{"compound": "α-quartz SiO2", "space_group": "P3221", "system": "vacancy of O, charge +2, atom: Si with 3 O at 1.54 to 1.56 Å, 2.2 Å from the defect", "method": "r²SCAN", "net Bader charge on Si in the ground state [e]": 3.15, "Bader charge difference Δq of Si (defective minus pristine crystal) [e]": -0.08}